At the r2SCAN meta-GGA level, the Mo Σ5(210) grain boundary with O at interstitial site 1 shows an energy of segregation per defect of -3.09 eV, a grain-boundary energy γ$_{GB}$ of 0.0200 J/m^2 and a grain boundary excess volume of 0.568 Å.
According to r2SCAN (VASP, unrelaxed), sample 3 of the contact of amorphous Ti$_{0.50}$(Si,Ge)0.50 on Si$_{0.5}$Ge$_{0.5}$ with Ge replaced by B at plane 4, site 3 (3 Ge and 1 Si neighbours) has a segregation energy ΔE$_{seg}$ vs. bulk of -0.16 eV and a change in electron Schottky barrier height of 0.622 eV.